Task: estimate the OFR2 result for Y2PdSn (space group Amm2) (on the lattice of Y2PdGe).
Answer: theoretical band gap E$_{g}$ 0.00 eV

Q: What does mBEEF give for Cs2KZrOCl5 (space group I4mm)?
A: The theoretical band gap E$_{g}$ is 4.23 eV.

Task: estimate the PET-OMat-S (machine-learned potential) result for Zr$_{6}$CuP$_{2}$ (space group P$\bar{6}$2m, no. 189).
Answer: polycrystalline shear modulus in the Voigt-Reuss-Hill approximation 55.48 GPa, VRH Young's modulus 144.9 GPa, C$_{11}$ 198.7 GPa, C$_{12}$ 95.32 GPa, C$_{13}$ 91.79 GPa and C$_{33}$ 168.4 GPa

Q: What does MACE-MPA-0 (machine-learned potential) give for NiCu$_{2}$Al (space group I4/mmm, no. 139)?
A: The lowest optical phonon frequency at Γ (imaginary shown as negative) is 147.7 cm^-1.